DFT results

HgBeTe2 (Pna21), at 300 K; r2SCAN+rVV10; frequency below which heat is carried in 100 nm grains (50%): 26 cm-1; frequency below which heat is carried in 100 nm grains (90%): 102 cm-1